First-principles data

Crystal	Theory	Remark	Result	experiment
interface of Al0.3125Ga0.6875As0.875Sb0.125 with AlAs0.5P0.1875Sb0.3125, (001) orientation, at the in-plane lattice constant of GaAs	HSE06 + spin-orbit coupling	-	conduction-band edge of AlAs0.5P0.1875Sb0.3125 above that of Al0.3125Ga0.6875As0.875Sb0.125 -0.290 eV; valence-band edge of Al0.3125Ga0.6875As0.875Sb0.125 above that of AlAs0.5P0.1875Sb0.3125 0.148 eV; computed energy gap of Al0.3125Ga0.6875As0.875Sb0.125 1.479 eV; computed energy gap of AlAs0.5P0.1875Sb0.3125 1.337 eV	-
Ge/In0.125Ga0.875As0.5625P0.4375 on GaAs(110)	HSE06 + spin-orbit coupling	this method failed a lab check: barrier for electrons	conduction-band edge of In0.125Ga0.875As0.5625P0.4375 above that of Ge 0.093 eV	-
interface of Sn0.03125Si0.96875 with Ge0.25Si0.75, (110) orientation, at the in-plane lattice constant of Ge0.25Si0.75	HSE06 + spin-orbit coupling	-	conduction-band edge of Ge0.25Si0.75 above that of Sn0.03125Si0.96875 0.097 eV; valence-band edge of Sn0.03125Si0.96875 above that of Ge0.25Si0.75 -0.092 eV; computed energy gap of Sn0.03125Si0.96875 1.030 eV; computed energy gap of Ge0.25Si0.75 1.035 eV	-
interface of Ga0.1875Al0.8125As with Ga0.1875In0.8125P, (110) orientation, at the in-plane lattice constant of Ga0.1875In0.8125P	HSE06 + spin-orbit coupling	-	conduction-band edge of Ga0.1875In0.8125P above that of Ga0.1875Al0.8125As -0.450 eV; valence-band edge of Ga0.1875Al0.8125As above that of Ga0.1875In0.8125P 0.104 eV; computed energy gap of Ga0.1875Al0.8125As 1.870 eV; computed energy gap of Ga0.1875In0.8125P 1.524 eV	-
interface of β-Al0.75In0.5Ga0.75O3 with β-Ga1.75In0.25O3, (−201) orientation, at the in-plane lattice constant of β-Ga2O3	a dielectric-dependent hybrid + spin-orbit coupling	-	conduction-band edge of β-Ga1.75In0.25O3 above that of β-Al0.75In0.5Ga0.75O3 -0.247 eV; computed energy gap of β-Al0.75In0.5Ga0.75O3 4.969 eV; computed energy gap of β-Ga1.75In0.25O3 4.871 eV	-
Al0.375Ga0.625P/Al0.8125Ga0.1875As0.1875P0.8125 on GaP(110)	HSE06 + spin-orbit coupling	-	conduction-band edge of Al0.8125Ga0.1875As0.1875P0.8125 above that of Al0.375Ga0.625P -0.268 eV; valence-band edge of Al0.375Ga0.625P above that of Al0.8125Ga0.1875As0.1875P0.8125 0.072 eV; computed energy gap of Al0.375Ga0.625P 2.210 eV; computed energy gap of Al0.8125Ga0.1875As0.1875P0.8125 2.014 eV	-
β-Al0.75In0.5Ga0.75O3/β-Al0.75In0.25GaO3 on β-Ga2O3(−201)	a dielectric-dependent hybrid + spin-orbit coupling	-	conduction-band edge of β-Al0.75In0.25GaO3 above that of β-Al0.75In0.5Ga0.75O3 0.326 eV; computed energy gap of β-Al0.75In0.5Ga0.75O3 4.969 eV; computed energy gap of β-Al0.75In0.25GaO3 5.527 eV	-
interface of GaSb0.4375As0.5625 with InP, (001) orientation, at the in-plane lattice constant of InP	HSE06 + spin-orbit coupling	-	conduction-band edge of InP above that of GaSb0.4375As0.5625 -0.094 eV; valence-band edge of GaSb0.4375As0.5625 above that of InP 0.787 eV; computed energy gap of GaSb0.4375As0.5625 0.690 eV; computed energy gap of InP 1.384 eV	-
Hg0.3125Mg0.6875S/GaAs on GaAs(110)	HSE06 + spin-orbit coupling	this method failed a lab check: barrier for electrons	conduction-band edge of GaAs above that of Hg0.3125Mg0.6875S 0.308 eV	-
interface of BaTi0.25Zr0.75O3 with PbSnO3, (001) orientation, at the in-plane lattice constant of PbSnO3	a dielectric-dependent hybrid + spin-orbit coupling	this method failed a lab check: barrier for electrons	conduction-band edge of PbSnO3 above that of BaTi0.25Zr0.75O3 -0.658 eV	-
interface of Ge with Si, (110) orientation, at the in-plane lattice constant of Si	HSE06 + spin-orbit coupling	-	conduction-band edge of Si above that of Ge -0.144 eV; valence-band edge of Ge above that of Si 1.094 eV; computed energy gap of Ge 0.173 eV; computed energy gap of Si 1.123 eV	the interface of Si with Ge: conduction band offset = 0.05 eV (in size, (001) face, Ge deposited by CVD on (001) Si, probably not pseudomorphic, reverse-bias capacitance), valence band offset = 0.17 eV (Ge's edge is the higher, photoemission)
interface of CdTe0.375Se0.625 with CdSe, (001) orientation, at the in-plane lattice constant of MgS0.3125Te0.6875	HSE06 + spin-orbit coupling	-	conduction-band edge of CdSe above that of CdTe0.375Se0.625 -0.180 eV; valence-band edge of CdTe0.375Se0.625 above that of CdSe 0.390 eV; computed energy gap of CdTe0.375Se0.625 1.118 eV; computed energy gap of CdSe 1.328 eV	-
interface of β-Al1.5In0.25Ga0.25O3 with β-Ga1.25Al0.75O3, (010) orientation, at the in-plane lattice constant of β-Al1.5In0.25Ga0.25O3	a dielectric-dependent hybrid + spin-orbit coupling	-	conduction-band edge of β-Ga1.25Al0.75O3 above that of β-Al1.5In0.25Ga0.25O3 -0.161 eV; computed energy gap of β-Al1.5In0.25Ga0.25O3 6.358 eV; computed energy gap of β-Ga1.25Al0.75O3 5.982 eV	-
BaSnO3/SrZr0.75Ti0.25O3 on SrZr0.75Ti0.25O3(001)	a dielectric-dependent hybrid + spin-orbit coupling	this method failed a lab check: barrier for electrons	conduction-band edge of SrZr0.75Ti0.25O3 above that of BaSnO3 1.599 eV	-
interface of In0.25Al0.375Ga0.375Sb with In0.6875Ga0.3125As0.4375Sb0.5625, (001) orientation, at the in-plane lattice constant of GaSb	HSE06 + spin-orbit coupling	-	conduction-band edge of In0.6875Ga0.3125As0.4375Sb0.5625 above that of In0.25Al0.375Ga0.375Sb -0.892 eV; valence-band edge of In0.25Al0.375Ga0.375Sb above that of In0.6875Ga0.3125As0.4375Sb0.5625 0.093 eV; computed energy gap of In0.25Al0.375Ga0.375Sb 0.932 eV; computed energy gap of In0.6875Ga0.3125As0.4375Sb0.5625 0.133 eV	-
interface of Zn0.0625Mg0.9375S0.4375Te0.5625 with ZnTe, (001) orientation, at the in-plane lattice constant of ZnTe	HSE06 + spin-orbit coupling	-	conduction-band edge of ZnTe above that of Zn0.0625Mg0.9375S0.4375Te0.5625 0.016 eV; valence-band edge of Zn0.0625Mg0.9375S0.4375Te0.5625 above that of ZnTe -0.849 eV; computed energy gap of Zn0.0625Mg0.9375S0.4375Te0.5625 2.823 eV; computed energy gap of ZnTe 1.989 eV	-